Simulation summary

TeCl3 (Cm)
functional: LDA
calculated direct gap E_g,dir: 2.582 eV

GaO (Imm2)
functional: SG4
calculated direct gap E_g,dir: 1.496 eV

PbNb2O6 (C2/m), -3% biaxial strain in the (001) plane
functional: HSE06
calculated direct gap E_g,dir: 4.348 eV
total energy per atom referenced to zero strain: 16.93 meV atom⁻¹
mean biaxial stress (tension positive): -6.062 GPa

BiAgSBr2 (Cmcm)
functional: r2SCAN
calculated direct gap E_g,dir: 0.741 eV

Ga2InBP4 (Pm)
functional: HISS
calculated direct gap E_g,dir: 1.578 eV

BeSe (P4_2/mnm)
functional: r²SCAN+D3(BJ)-ATM
calculated direct gap E_g,dir: 3.842 eV
measured: BeSe (zincblende, F-43m): smallest direct gap = 5.5 eV (direct gap at zone centre)

PbAgAsO4 (P-1)
functional: HSE06
calculated direct gap E_g,dir: 3.701 eV
directionally averaged hole effective mass (harmonic mean): 2.183 mₑ

GaAuTi (F-43m), on the lattice of HfAuGa
functional: DD-PBE0
calculated direct gap E_g,dir: 0.941 eV

Pb4Se3Te (R3m)
functional: HSE06
calculated direct gap E_g,dir: 1.763 eV

GaPOS3 (P1), +2.4% uniaxial strain along [001], other dimensions held
functional: evGW@r²SCAN
calculated direct gap E_g,dir: 5.513 eV

AuInS2 (R-3m), +2% uniaxial strain along [0001]
functional: ωB97X
calculated direct gap E_g,dir: 6.338 eV

AlGa2InAs4 (I-42m)
functional: HSE06
calculated direct gap E_g,dir: 1.343 eV